Computed values

Calculations on a-Al2O3 with a crystalline WAlC2 metal gate, with 4.5 interfacial O atoms per nm² with r2SCAN (remark: a learned potential made the glass; this method failed its lab check) yield an effective work function of the metal on the dielectric of 4.054 eV.
With r2SCAN, we obtain for a-ZrO2 with a crystalline MoNbC2 metal gate (remark: a learned potential made the glass; this method failed its lab check) an effective work function of the metal on the dielectric of 4.122 eV.
With r2SCAN, we obtain for a-Al2O3 with a crystalline IrTc metal gate (remark: a learned potential made the glass; this method failed its lab check) an effective work function of the metal on the dielectric of 5.158 eV.
With r2SCAN, we obtain for a-Al2O3 with a crystalline Ti3TaN4 metal gate, with 7 interfacial O atoms per nm² (remark: a learned potential made the glass; this method failed its lab check) an effective work function of the metal on the dielectric of 5.390 eV.
Calculations on a-Al2O3 with a Ta3Pb metal gate with r2SCAN (remark: a learned potential made the glass; this method failed a lab check: effective work function on HfO₂) yield an effective work function of the metal on the dielectric of 4.307 eV.
Calculations on a-ZrO2 with a largely disordered Zn metal gate, with 7 interfacial O atoms per nm² with r2SCAN (remark: a learned potential made the glass; this method failed its lab check) yield an effective work function of the metal on the dielectric of 4.438 eV.
Calculations on a-HfO2 with a crystalline Be metal gate, with 2 interfacial O atoms per nm² with r2SCAN (remark: a learned potential made the glass; this method failed its lab check) yield an effective work function of the metal on the dielectric of 3.749 eV.
Calculations on a-ZrO2 with a crystalline Ta3ZrC4 metal gate, with 2 interfacial O atoms per nm² with r2SCAN (remark: a learned potential made the glass; this method failed its lab check) yield an effective work function of the metal on the dielectric of 4.429 eV.
With r2SCAN, we obtain for a-SiO2 with a TaTi metal gate (remark: a learned potential made the glass) an effective work function of the metal on the dielectric of 3.906 eV and a work function of the separated electrode of 3.587 eV.
With r2SCAN, we obtain for Ti3Ca on amorphous ZrO2 (remark: a learned potential made the glass; this method failed a lab check: effective work function on HfO₂) an effective work function of the metal on the dielectric of 3.528 eV.
Calculations on a-SiO2 with a Mn3Ni metal gate with r2SCAN (remark: a learned potential made the glass) yield an effective work function of the metal on the dielectric of 4.271 eV, a work function of the separated electrode of 4.475 eV and a work of separation with slabs frozen at the interface geometry of 0.902 J m⁻².
With r2SCAN, we obtain for a-ZrO2 with a Ru3Nb metal gate (remark: a learned potential made the glass; this method failed a lab check: effective work function on HfO₂) an effective work function of the metal on the dielectric of 4.322 eV.
Calculations on a-Al2O3 with a crystalline CrMo metal gate, with 2 interfacial O atoms per nm² with r2SCAN (remark: a learned potential made the glass; this method failed its lab check) yield an effective work function of the metal on the dielectric of 4.212 eV.
Calculations on PtSi on amorphous Al2O3 with r2SCAN (remark: a learned potential made the glass; this method failed a lab check: effective work function on HfO₂) yield an effective work function of the metal on the dielectric of 4.491 eV.
With r2SCAN, we obtain for a-Al2O3 with a largely disordered Ir3Sr metal gate (remark: a learned potential made the glass; this method failed its lab check) an effective work function of the metal on the dielectric of 3.976 eV.
Calculations on a-HfO2 with a largely disordered TiZr metal gate, with 7 interfacial O atoms per nm² with r2SCAN (remark: a learned potential made the glass; this method failed its lab check) yield an effective work function of the metal on the dielectric of 3.639 eV.